Calculated properties

SrThBr6 (C2/m) was studied in rVV10, where its direction-averaged hole mass mh (harmonic mean) equals 1.701 m₀, its G_Hill equals 7.30 GPa, its VRH-averaged elastic modulus E equals 19.23 GPa and its Poisson's ratio (Voigt–Reuss–Hill average) equals 0.317.

CdAuLaSb₂ (P3m1) was studied in r2SCAN meta-GGA (remark: doubtful: the gap is so narrow that the bands may be inverted), where its direction-averaged hole mass mh (harmonic mean) equals 0.059 m₀.